Computed values

HfSi2N4 (Pm)
functional: GFN1-xTB (tight binding)
volume per atom: 12.9 Å3/atom

Ge2SeTe (Cm), -0.75% uniaxial strain along [010]
functional: HSE06@PBE
computed bandgap energy: 0.64 eV

TiMoN2O2 (C2/m)
functional: PBEsol
conduction-band effective mass: 0.87 m_0

Pb2ZrTiO6 (Pmm2)
functional: PBE0
computed minimum direct band gap: 4.344 eV

Sn2Si3Ge5 (R3m), -4.5% uniaxial strain along [1-100]
functional: SevenNet-l3i5 (machine-learned potential)
volume per atom: 24.3 Å3/atom

Zr3Cl4F2, sheet, +0.75% uniaxial strain in its plane, at right angles to a shortest lattice vector
functional: HSE06@PBE
ionisation energy: 4.15 eV

SbBN2 (P3m1)
functional: PET-OMAD-S (machine-learned potential)
volume per atom: 10.6 Å3/atom

In5P2As2Sb (Imm2)
functional: PBEsol
bulk modulus B: 56 GPa

YFe2B2 (I4/mmm)
functional: LDA
electronic DOS in a window of about ±0.2 eV centered on the Fermi energy: 0.741 states/eV per atom
spin polarization P close to the Fermi level: -45.87 %
highest spin magnetic moment among all atomic sites: 0.768 μ_B

14H-carborundum
functional: r²SCAN
computed minimum direct band gap: 3.371 eV
experiment: SiC (cubic, F-43m): smallest direct gap = 6.0 eV (300 K)

K2TaNbO6 (P4/mmm)
functional: PBE
density: 5.696 g/cm³
nearest-neighbor distance averaged over all atoms: 2.180 Å
lattice parameter a: 5.695 Å
unit-cell edge length c: 4.027 Å
average of the 8 shortest interatomic distances from the K site: 2.848 Å

Na3Sb (trisodium antimonide) (Pmm2)
functional: r²SCAN
maximum first-shell Na–neighbour separation r_max: 3.750 Å

NiCu (Pm-3m)
functional: r²SCAN
remark: doubtful
electronic DOS in a window of about ±0.2 eV centered on the Fermi energy: 1.132 states/eV per atom
spin polarization P close to the Fermi level: -72.23 %

Zr2CN (R-3m)
functional: PBE
remark: doubtful
nearest-neighbor distance averaged over all atoms: 2.319 Å
unit-cell edge length c: 16.11 Å

MgAg6P4 (P-6m2)
functional: PBEsol
density: 7.144 g/cm³
nearest-neighbor distance averaged over all atoms: 2.625 Å
lattice parameter a: 8.359 Å
unit-cell edge length c: 3.056 Å
mean first-shell distance at the Ag site: 2.675 Å

Al3GaP4 (Cm), +1.2% uniaxial strain along [010]
functional: HSE06@PBE
computed minimum direct band gap: 2.382 eV